tetragonal OsIrAl₃ (No. 107) / r²SCAN / cell volume per atom 14 Å³ per atom